Simulation summary

At the PBE+D2 level, MoSeTe [P63mc, no. 186] shows a computed VBM–CBM gap of 0.62 eV.
According to GGA-PBE, Ag5CuSn2 [Immm] (+0.8% biaxial strain in the (010) plane) has a volume of 20.2 Å³ per atom.
At the GGA-PBEsol level, tantalum diarsenide (TaAs2) [I4/mmm, no. 139] shows a volume of 16.4 Å³ per atom.
At the PET-MAD-S 1.6 (machine-learned potential) level, Cu2GeSTe2 [P3m1, no. 156] shows a heat of formation of -0.01 eV per atom.